DFT results

crystal & symmetry & theory & remark & share of the crystal's semilocal gap that the face keeps [%] \\
\hline
Ba3WO6 & Fm-3m & derived from a search for surface states (r²SCAN) & a learned potential puts a cut that couldn't be used 0.20 J/m² lower; the crystal distorts in a learned potential & 83 \\
CdP$_{2}$ & No. 33 & derived from a search for surface states (r²SCAN) & - & 100 \\
ordered ZnSn$_{0.5}$Ge$_{0.5}$N$_{2}$ & No. 31 & derived from a search for surface states (r²SCAN) & - & 91 \\
Ba2CdSe3 & Pnma & derived from a search for surface states (r²SCAN+rVV10) & - & 96 \\
Cd3ZnSe4 & P-43m & derived from a search for surface states (r²SCAN+rVV10) & - & 96 \\
chalcopyrite CuGaS2 & I-42d & derived from a search for surface states (r²SCAN) & may differ on a face or cut of like energy & 100 \\
Ag$_{2}$CuPS$_{4}$ & No. 82 & derived from a search for surface states (r²SCAN) & may differ on a face or cut of like energy & 100 \\
BaYAgSe$_{3}$ & No. 63 & derived from a search for surface states (r²SCAN+rVV10) & may differ on a face or cut of like energy & 100 \\
Cu$_{2}$GaBSe$_{4}$ & No. 82 & derived from a search for surface states (r²SCAN) & may differ on a face or cut of like energy & 81 \\
Th$_{2}$AsON & No. 156 & derived from a search for surface states (r²SCAN) & a learned potential puts a cut that couldn't be used 0.34 J/m² lower & 87 \\
AgAsO$_{3}$ & No. 148 & derived from a search for surface states (r²SCAN+rVV10) & may differ on a face or cut of like energy & 100 \\
ZnAl$_{2}$GeN$_{4}$ & No. 31 & derived from a search for surface states (r²SCAN) & may differ on a face or cut of like energy & 48 \\
AgAl$_{3}$As$_{2}$Te$_{2}$ & No. 115 & derived from a search for surface states (r²SCAN) & - & 100 \\
Cu$_{3}$SbSe$_{3}$ & No. 62 & derived from a search for surface states (r²SCAN) & may differ on a face or cut of like energy & 96 \\
BaHo2O4 & Pnma & derived from a search for surface states (r²SCAN) & may differ on a face or cut of like energy; 4f levels left out & 85 \\
Ba$_{8}$Zr$_{3}$Sb$_{4}$O$_{24}$ & No. 139 & derived from a search for surface states (r²SCAN) & a learned potential puts a cut that couldn't be used 0.18 J/m² lower & 0.00 \\